DFT (LDA) gives a neutral Se monovacancy (next to 2 Sn and 1 Ti) in a sheet of ZrTiSnSe6 (cell size N_atoms = 27) a theoretical HOMO-LUMO gap of 0.084 eV.